Simulation summary

Pb3Sb2 (space group R-3m)
functional: r2SCAN+rVV10
density: 8.84 g cm⁻³
energy above the convex hull of competing phases: -12 meV atom⁻¹
atomisation energy per atom: 3.02 eV per atom
electronic DOS g(E_F): 0.19 per eV per atom

caesium silver antimony bromide double perovskite
functional: r2SCAN+rVV10
volume: 34.5 Å^3/atom